Calculated properties

Na2LiS3 (Amm2) by PBE+D3(BJ) (remark: doubtful: it includes the strain energy of another functional's geometry) => NaS–LiS mixing energy (P-62m endmembers as reference) 41.94 meV/atom